We ran SCAN+rVV10 on CsRbHgGeSe4 (space group I222) and found that its hole mass (harmonic mean over directions) is 0.667 m_e and its energy of mixing from Rb2HgGeSe4 and Cs2HgGeSe4 in the I-42m structure is 2.573 meV/atom.
We ran PET-OMat-S (machine-learned potential) on orthorhombic Hf2Al (space group Amm2) and found that its volume is 20.4 Å³ per atom.
We ran GAM on orthorhombic AlGa2NAs2 (space group Imm2) (+1.5% uniaxial strain along [100]) and found that its volume is 19.5 Å³ per atom.
We ran PET-OMAD-S (machine-learned potential) on BaCdGa3 (space group F222) and found that its volume is 23.1 Å³ per atom.